Computed values

Ag2PdSn in Pmmn | PET-OMAD-S (machine-learned potential) | volume 17.1 A^3/atom
Al2Ga2AsPSb2 in Pm | DFT-PBE | mean separation ⟨d⟩ between phosphorus and its 4 closest neighbors 2.473 Å | mean separation ⟨d⟩ between arsenic and its 4 closest neighbors 2.533 Å
Ir, (111) surface plane, thickness t = 8.9 Å | DFT-PBE | density of states N(E) averaged over approximately EF ± 0.2 eV 1.069 states/eV per atom
rock-salt ScN, (001) surface plane, thickness t = 6.7 Å | PET-OMat-S (machine-learned potential) | surface energy σ 1.17 J m⁻²
cubic diamond (C), (111) surface plane, H-terminated 6.2 Å slab | DFT (LDA) | VBM depth below vacuum 4.06 eV
hexagonal CrTiP in #189, (10-10) surface plane, thickness t = 5.5 Å | DFT-PBE (remark: doubtful) | density of states N(E) averaged over approximately EF ± 0.2 eV 0.964 states/eV per atom
t-HfO2 | DFT-PBE | computed min. direct gap 4.945 eV; vs observed: HfO2 (phase not stated): smallest direct gap 5.9 eV
orthorhombic ordered Sn0.5Ge0.5Se in #26, free-standing 2D crystal, 2 ML | rev-vdW-DF2 (remark: doubtful) | conduction band minimum below the vacuum level 4.16 eV